Calculated properties

r2SCAN run on tetragonal Al₃Hf in I4/mmm, No. 139, Alᵢ center, TiAl3 prototype, Pearson symbol tI8 (remark: this method missed its lab check on diffusion in compounds) finished: Em in the basal plane = 1.18 eV, activation enthalpy of diffusion perpendicular to c, ΔHf + ΔHm, at stoichiometry and 300 °C = 2.15 eV, activation energy for migration along [001] = 1.39 eV, Q∥c (formation plus migration), stoichiometric crystal at 300 °C = 2.36 eV
rev-vdW-DF2 run on the reaction RuO(cymene)* → RuO* + cymene* on Ru(10-15), cymene: p-cymene (remark: the path may not begin at the reactant's pose) finished: ruthenium-carbon distance in the activated complex (bond being broken) = 2.56 Å, ν‡ (magnitude of the imaginary frequency, fixed slab) = 56 cm^-1, Q_ads^TS (Bader, net) = -0.88 e, change in forward activation energy on including zero-point energy = 0.00 eV
r2SCAN+rVV10 run on coincidence interface of Ir(111) with N-terminated TiN(111), domain-matched at 16:13 surface unit cells, 13.9° twist, TiN carrying strains of 0.8% and 0.8% (remark: not checked against measurements; an idealized interface) finished: cleavage work within the iridium, leaving the interfacial iridium layer attached = 5.56 J/m²
r2SCAN+rVV10 run on MFM capacitor at 0 V (ferroelectric: tetragonal P4mm PbZr₀.₅Ti₀.₅O₃ (001), both electrodes: Pt (001)), 17 cation planes thick, ending in (Zr,Ti)O2, ordered alloy, fcc Pt strained to fit the film, abrupt single-domain model (remark: not checked against measurements) finished: Ez in the film (+z along the out-of-plane polarization) = -1.2 MV/cm
r2SCAN on HSE06 geometries run on beta-Ga₂O₃ in C2/m, No. 12, V(Ga) center, charge -2, spin 1/2, on the Ga site with 4 O at a mean 1.84 Å, about Cs symmetry, nucleus: Ga with 4 O at 1.82 to 1.87 Å, 3.26 Å from the atom with the most spin, mean of 2 alike (remark: the state is in doubt; the isotropic part lacks core polarization; in a test radical the isotropic part was over 25% off the all-electron value) finished: ⁶⁹Ga isotropic hyperfine coupling = -3.73 MHz, b(⁶⁹Ga) (axial hf term, A∥ = a + 2b) = 0.41 MHz
LC-ωPBE-D3(BJ)/SMD//B3LYP-D4 with no outer waters run on ligand substitution [Cu(NO₃)(H₂O)₅]⁺ + NO₃⁻ → [Cu(NO₃)₂(H₂O)₄] + H₂O in aqueous solution, ligand, in any protonation state: nitrate (remark: the same calculation in ωB97M-V/SMD missed its lab check; the method's mean absolute error on like measurements is 8.8 log units) finished: log₁₀ K_bind (25 °C) = 0.6
r2SCAN ΔSCF on r2SCAN+rVV10 geometries run on (101) surface of α-cristobalite SiO₂ bearing 2.4 trimethylsiloxy and 2.4 OH groups per square nanometer, Cl atom (bonded to Ta; Cl-Ta 2.26 Å) of intact adsorbed TaCl5, areal coverage of 0.61 per square nanometer (remark: not checked against measurements; one of several forms of this termination) finished: Cl 2p3/2 BE relative to that of Cl bound to Ta in TaCl₅ vapor (2.27 Å from the adjacent heavy atom) = -1.58 eV, initial-state part of the Cl 2p3/2 shift (relative to Cl bonded to Ta in gaseous TaCl5, 2.27 Å from its heavy neighbour) = -0.74 eV, final-state (screening) part of the Cl 2p3/2 shift (relative to Cl bonded to Ta in gaseous TaCl5, 2.27 Å from its heavy neighbour) = -0.84 eV
RPBE run on cubic RuSi in Pm3̄m, No. 221, stretched along [110], otherwise unconstrained (remark: past the first instability in r2SCAN) finished: Cauchy stress at 22.5% tensile strain = 28.7 GPa, Cauchy stress at 25% tensile strain = 28.7 GPa, Cauchy stress at 27.5% tensile strain = 28.4 GPa, Cauchy stress at 30% tensile strain = 27.9 GPa